| crystal | space group | theory | volume [Å³ per atom] |
|---|---|---|---|
| tetragonal GeNi2 | No. 129 | r²SCAN | 12.1 |